Within r²SCAN+D3(BJ), Bi2Sb2Se3Te3 (P2/m, monoclinic) is found to have a formation enthalpy of -0.25 eV/atom.